{"formula": "In2GaAlSb3As", "sg": "Amm2", "xc": "PBE+D3", "remark": "doubtful: it includes the strain energy of another functional's geometry", "mixing enthalpy with respect to Pmm2 In₂GaAlSb₄ and Pmm2 In₂GaAlAs₄ [meV atom⁻¹]": 10.66}